Computed values

Ge2 Pt1 Sr1 [R-3m, no. 166]
functional: GGA-PBEsol
formation enthalpy: -0.73 eV atom⁻¹

CsRbLi2Zn2O4 [C222], -1% uniaxial strain along [001]
functional: r2SCAN+D3(BJ)-ATM
mean atomic volume: 14.3 A^3/atom

CuPt-ordered InSb0.5As0.5
functional: PET-OMat-S (machine-learned potential)
mean atomic volume: 33.1 A^3/atom

Ga2 Ir1 [Fm-3m, no. 225]
functional: SevenNet-0 (machine-learned potential)
formation enthalpy: -0.35 eV atom⁻¹

Au5 Rh3 Ti4 [C2/m, no. 12]
functional: rev-vdW-DF2
near-Fermi-level density of states (DOS, window half-width ≈ 0.4 eV): 1.048 states/eV per atom

Al6 Ta1 Ti4 W1 [C2/m, no. 12]
functional: AM05
formation enthalpy: -0.31 eV atom⁻¹

CaO2 [C2/c]
functional: r2SCANh
calculated minimum vertical band gap: 4.686 eV

Mg4InGaSb2N8 [Pm]
functional: AK13
mean electronic dielectric constant ε_∞: 4.860
directionally averaged long-wavelength refractive index: 2.204

Ga4N2PAs [R3m]
functional: GGA-PBEsol
formation enthalpy: -0.16 eV atom⁻¹

LaYO3 [P3m1], -1.5% biaxial strain in the (0001) plane
functional: GGA-PBEsol
energy relative to the unstrained structure: 5.825 meV atom⁻¹
average in-plane normal stress (+ tensile, − compressive): -4.182 GPa

LaTiPt2Ge2 [P-3m1], on the lattice of LaScPt2Ge2
functional: GGA-PBEsol
basal-plane resistivity due to electron-phonon scattering at 300 K: 60.86 uOhm cm
ρ_c (phonon-limited, 300 K): 52.43 uOhm cm
λ_ep: 0.458
electron mean free path at 300 K: 3.863 nm

Ag4 Al1 Zn2 [Cmmm, no. 65]
functional: PET-OMat-S (machine-learned potential)
bulk elastic modulus: 80 GPa

Cd1 Cl3 Cs2 I1 [I4mm, no. 107]
functional: LDA
mean atomic volume: 34.1 A^3/atom

Bi4 Cl1 I3 S4 [P3m1, no. 156]
functional: SOGGA
remark: doubtful: it includes the strain energy of another functional's geometry
E_mix (ref. BiSCl and BiSI, both P3m1): 1.475 meV atom⁻¹

ordered Ga0.25Al0.75Sb [Pmm2, no. 25]
functional: r2SCAN+D4
total (electronic + ionic) dielectric constant: 12.4

Cd1 Hg2 S3 Te1 Zn1 [Amm2, no. 38], +2.25% shear deformation between [010] and [001]
functional: HSE
calculated band gap: 0.90 eV

Mg1 O6 Sr5 [C2/m, no. 12], +3% biaxial strain parallel to (100)
functional: HSE
calculated band gap: 4.69 eV

Al2 Ir2 La1 [I4/mmm, no. 139]
functional: MACE-MPA-0 (machine-learned potential)
lowest Γ-point phonon frequency excluding acoustic modes (imaginary reported as negative): 79.14 cm-1

CdZn3O4 [P-4m2]
functional: r²SCAN
lowest Γ-point phonon frequency excluding acoustic modes (imaginary reported as negative): 64.30 cm-1

Cd2 Hg3 S1 Te4 [R3m, no. 160]
functional: r²SCAN
mean atomic volume: 33.3 A^3/atom

As1 Pd2 Si1 Sr1 [I4mm, no. 107]
functional: r2SCAN+SOC
formation enthalpy: -0.84 eV atom⁻¹

Al3P2Sb [I-4m2], +1% biaxial strain in the (001) plane
functional: HSEsol
calculated band gap: 1.60 eV

Hf2 Mo3 Ta1 [P4mm, no. 99]
functional: HSE
mean atomic volume: 17.8 A^3/atom

Au1 Bi1 Cs1 K1 [Ama2, no. 40]
functional: r2SCAN+D3(BJ)
mean atomic volume: 39.1 A^3/atom